Calculated properties

Crystal  Symmetry  Functional  Result
lithium lead osmium oxide (LiPb₂OsO₆)  P2₁/c, #14  DFT (r2SCAN)  total DOS at the Fermi energy calculated with SOC 0.30 per eV per atom
copper indium zirconium sulfide (CuInZrS₃)  P2₁/m, #11  DFT (r2SCAN)  r²SCAN bandgap excluding SOC 0.64 eV